Computed values

formula & space group & case & method & result \\
\hline
CoIn2Zr6 & #189 & magnesium substitutional on indium, with 16.7% magnesium & rev-vdW-DF2 & density of states within about 0.4 eV of the Fermi energy 1.179 states/eV per atom \\
La3STe2 & #164 & - & N12 & density of states within about 0.4 eV of the Fermi energy 0.967 states/eV per atom \\
Si4Sn3 & #12 & neutral vacant silicon site (site 2 of 4), 42-atom supercell & DFT (PBEsol) & density of states within about 0.4 eV of the Fermi energy 0.155 states/eV per atom \\
CsCl-type RuV & - & lead substitutional on vanadium, substituted fraction x = 1/16 & DFT (PBEsol) & density of states within about 0.4 eV of the Fermi energy 1.458 states/eV per atom \\
S5Se3VW3 & #6 & - & optB86b-vdW & density of states within about 0.4 eV of the Fermi energy 0.300 states/eV per atom \\
Al2CoHfIr2Ti2 & #115 & - & HSE06 hybrid DFT & density of states within about 0.4 eV of the Fermi energy 0.355 states/eV per atom \\
ordered InP0.875As0.125 & #47 & neutral vacant indium site (site 3 of 4), 32-atom supercell & r2SCAN meta-GGA & density of states within about 0.4 eV of the Fermi energy 0.488 states/eV per atom \\
AlOZr3 & #63 & neutral aluminum self-interstitial, 30-atom supercell & EV93 & density of states within about 0.4 eV of the Fermi energy 0.596 states/eV per atom \\
Y3CuAl3Si2 & P31m & Cd substituting for Al, 1 in 9 & r2SCAN+SOC & density of states within about 0.4 eV of the Fermi energy 0.396 states/eV per atom \\
CuO & I4/m & Ag substituting for Cu, 1 in 16 & DFT (PBEsol) & density of states within about 0.4 eV of the Fermi energy 0.525 states/eV per atom \\
CoLaZn & #157 & neutral interstitial argon, 27-atom supercell & DFT (PBEsol) & density of states within about 0.4 eV of the Fermi energy 0.726 states/eV per atom \\
Sc2Se & P63/mmc & Cl substituting for Se, 1 in 8 & rVV10 & density of states within about 0.4 eV of the Fermi energy 1.312 states/eV per atom \\
GdAgCu4 & F-43m & Li substituting for Cu, 1 in 16 & DFT (PBEsol) & density of states within about 0.4 eV of the Fermi energy 0.492 states/eV per atom; near-E_F spin polarization -11.80 %; net magnetic moment of the simulation cell (spin only) 28.75 μ_B; largest single-site spin moment (m_max) 7.010 μ_B \\
Al3Co3Si & #166 & - & v2-sregTM & density of states within about 0.4 eV of the Fermi energy 0.435 states/eV per atom; near-E_F spin polarization 13.45 %; largest single-site spin moment (m_max) 0.425 μ_B \\
NaSe8Ti5 & #12 & neutral sodium self-interstitial, 28-atom supercell & MS0 & density of states within about 0.4 eV of the Fermi energy 0.594 states/eV per atom \\
C2TaV & #143 & - & rMS-RPBEl & density of states within about 0.4 eV of the Fermi energy 0.458 states/eV per atom \\
InPd3 & #194 & - & HSE06 hybrid DFT & density of states within about 0.4 eV of the Fermi energy 0.412 states/eV per atom \\
MoNb3 & #225 & - & r2SCAN meta-GGA & density of states within about 0.4 eV of the Fermi energy 1.076 states/eV per atom \\
MnCoAl12 & Amm2 & neutral Al vacancy (next to 10 Al and 1 Mn), 42-atom cell & DFT (PBEsol) & density of states within about 0.4 eV of the Fermi energy 0.332 states/eV per atom \\
Al3Ca2Rh & #194 & - & r2SCAN meta-GGA & density of states within about 0.4 eV of the Fermi energy 0.463 states/eV per atom \\
Ti5W & #65 & - & DFT (PBEsol) & density of states within about 0.4 eV of the Fermi energy 1.508 states/eV per atom \\
CSc2 & #164 & iron substitutional on scandium, substituted fraction x = 1/18 & DFT (PBEsol) & density of states within about 0.4 eV of the Fermi energy 0.832 states/eV per atom; near-E_F spin polarization -10.40 %; net magnetic moment of the simulation cell (spin only) 1.859 μ_B; largest single-site spin moment (m_max) 1.717 μ_B \\
MgRh2 & #227 & - & HSE12s & density of states within about 0.4 eV of the Fermi energy 0.556 states/eV per atom \\
Ca3Ni2Zn2Sb4 & P-3m1 & neutral Zn-on-Ca antisite (9-fold site), 33-atom cell & MGGAC & density of states within about 0.4 eV of the Fermi energy 0.499 states/eV per atom \\